| Crystal | Space group | Method | Mean atomic volume [Å³/atom] |
|---|---|---|---|
| YPbS₂ | P4/mmm | DFT (PBEsol) | 23.1 |
| TiP₂ | P6/mmm | DFT (r2SCAN) | 14.6 |